First-principles data

Compound	Symmetry	Theory	Remark	Heat of formation [eV atom⁻¹]
RaSrPd2O6	P3m1	HSE06	-	-1.39
GaSb3N3As	P3m1	GGA-PBEsol	-	0.32
Ca2IrO3	Immm	SevenNet-0 (machine-learned potential)	-	-2.02
SnHgZn3S3Te2	Cm	r²SCAN	-	-0.49
CaAuPtGe2	I-4m2	PET-OMAD-S (machine-learned potential)	-	-0.60
HfZrSi2O8	I-4m2	r²SCAN+D3(BJ)-ATM	-	-3.47
Ca2WSe5	C2	GGA-PBEsol	-	-0.92
Hf4C2AsTe	P-6m2	r²SCAN	-	-1.05
CoAgSn2	P-3m1	TM	doubtful: the cell isn't fully relaxed	-0.05
AlTe	R-3m	HSE06+D3(BJ)	doubtful: it includes the strain energy of another functional's geometry	-0.38
In3AlAs3Sb	Pmm2	BEEF-vdW	-	-0.22
Cd2Hg2Zn3Te7	R3m	r²SCAN	-	-0.44